Task: estimate the r2SCAN+rVV10 result for Th2Ga (#140).
Answer: shear modulus μ 35 GPa and Young's modulus E 90 GPa

Q: What does HSE06+D3 give for HoBr2F (#194) (remark: 4f levels left out)?
A: The theoretical energy gap is 5.0 eV.

Q: What does r2SCAN give for HfNb3C4 (#65)?
A: The heat of formation is -0.8 eV per atom.

Q: What does r2SCAN give for Ni5Cu3 (#166)?
A: The mean formation energy of a set of vacancies is 1.37 eV.